DFT results

formula & symmetry & method & energy of mixing from RbBe4P3 and RbBe4As3 in the R-3m structure [meV/atom] \\
\hline
RbBe4As2P & C2/m & PBEsol & 4.352 \\